{"formula": "HfZrTiN₂", "sg": "#8", "xc": "r²SCAN+rVV10", "remark": "doubtful: it includes the strain energy of another functional's geometry", "energy of mixing from Zr2TiN2 and Hf2TiN2 in the C2/m structure [meV/atom]": 2.618}